Computed values

interstitial C at the Σ3 (111)[1-10] symmetric tilt grain boundary in bcc Mo, one C atom per 0.17 nm² of boundary, pulled along its normal at 0 K with the lateral lattice held, 30-site bicrystal 4.5 Å across at its narrowest with boundaries 14 Å apart, strain counted from the clean bicrystal's length, tension positive by RPBE -> σ_n at ε = 0% -5.0 GPa, σ_n at ε = 3% 6.0 GPa, σ_n at ε = 6% 14.6 GPa, σ_n at ε = 9% 21.3 GPa, σ_n at ε = 12% 26.3 GPa, σ_n at ε = 15% 29.9 GPa